DFT (PBE) gives the (001) facet of karrooite (MgTi₂O₅) (15.2 Å film) a mean NN distance of 1.871 Å, a geometric slab thickness excluding atomic radii of 14.15 Å and a shortest nearest-neighbor distance of 1.688 Å.

DFT (PBE) gives a sheet of r-BN (R3m) (1 layer) an ionisation energy of 5.8 eV.

DFT (PBEsol) gives GeSiO₄ (C222₁) a unit-cell edge length a of 7.043 Å, a unit cell dimension b of 7.046 Å, a c-axis lattice parameter of 6.997 Å, a mass per unit volume of 3.151 g/cm^3, a mean NN distance of 1.660 Å and an average nearest-neighbor distance around Ge (CN = 4) of 1.760 Å.

MACE-MPA-0 (machine-learned potential) gives the (0001) facet of TaGe₂ (P6₂22) (11.3 Å film) an E_surf of 1.5 J/m2.